Calculated properties

Formula; Symmetry; System; Theory; Remark; Barrier to splitting gaseous CH4 by a learned potential, which relaxed the structures [eV]; Barrier to splitting adsorbed CH4 by a learned potential, which relaxed the structures [eV]; Transition-state energy for splitting CH4 by a learned potential, which relaxed the structures [eV]; Energy of CH4's fragments side by side by a learned potential, which relaxed the structures [eV]
Ni2SiO4; Pnma; (100) surface; PET-MAD, on structures that it relaxed and DFT didn't; on (100), next to Ni; 0.653; 0.92; 0.65; 0.56
Co4Ga3Ge; R-3m; (11-20) surface; PET-MAD, on structures that it relaxed and DFT didn't; on (11−20), next to Co; 1.02; 1.14; 1.02; 0.66